First-principles data

Crystal & Case & Method & Remark & Result \\
\hline
In-Ga-O in the amorphous phase (In:Ga at. ratio 1:5) & Ga atom (bonded to 4 O; 2.68 Å from the defect) at interstitial H (charge -1; as a hydroxyl; nearest metals Ga at 2.4 Å, Ga at 2.6 Å, Ga at 2.7 Å, Ga at 2.7 Å and Ga at 2.8 Å) & LAK on r2SCAN geometries & such values missed their lab check; a learned potential made the glass; metals trap two of the electrons, and in HSE06 such forms are almost never as stable as charge +1 & ⁷¹Ga quadrupole coupling C_Q (eQV_zz/h) 18.0 MHz \\
initially bare Nb(110), after adsorbing 19.6 H per nm² & removal of one surface atom as Nb(g), 0.92 nm² cell & RPBE//r2SCAN+rVV10 & not checked against measurements; an upper bound & energy cost of removal at the easiest site found, with any ligands abstracted from the surface 7.81 eV \\